| Crystal | Space group | Case | Functional | Result |
|---|---|---|---|---|
| VSn4S5Se5 | Cm | Cl_S defect (site 5 of 5), with 10% chlorine | PBE+D3(BJ) | a 22.63 Å; unit cell dimension b 3.707 Å; c lattice constant 8.753 Å; mean dopant–neighbour distance over the 3 closest atoms 2.710 Å; relative change in volume per atom 1.253 % |
| PdPb2 | I4/mcm | Ni substituting for Pd, 1 in 8 | PBE | a 6.992 Å; c lattice constant 5.907 Å; mean dopant–neighbour distance over the 10 closest atoms 2.944 Å; relative change in volume per atom -1.053 % |